Calculated properties

[LDA] TiO2 in its rutile form, (101) film strained 50% of the way to the lattice of MoO2, space group P1, the ideal rutile cell's axes (remark: not checked against measurements; its symmetry isn't settled): lattice parameter a = 4.564 Å, lattice parameter b = 4.683 Å, unit cell parameter c = 2.904 Å, volume per formula unit = 31.02 Å3, largest cell-angle deviation Δθ_max from 90° = 1.6 °
[r2SCAN+rVV10] Zn-Ti co-doped wurtzite GaN with 8.33% Zn and 8.33% Ti on the cation sites, (0001) film at 0% biaxial strain, one quasi-random Ga40Zn4Ti4N48 cell (remark: not checked against measurements): lattice parameter a = 3.196 Å, c lattice parameter = 5.174 Å
[HSE06] gallium-doped wurtzite Al0.75Sc0.25N (25% of cation sites), stress-free, one quasi-random Al24Sc12Ga12N48 cell (remark: not checked against measurements): lattice parameter a = 3.235 Å, c lattice parameter = 5.078 Å
[PBEsol] Sc-substituted polar orthorhombic HfO2 with Sc on 6.25% of cation sites and 1.56% of the O sites vacant to compensate it, (001) film at 0% biaxial strain, one quasi-random Hf30Sc2O63 cell (remark: not checked against measurements): lattice parameter a = 5.221 Å, lattice constant b = 5.017 Å, c lattice parameter = 5.053 Å